Computed values

[PBEsol] MoRu3Si2, (110)-oriented slab, about 8 Å thick (on the ordered crystal's own axes): density of states within about 0.2 eV of the Fermi energy = 0.558 states/eV per atom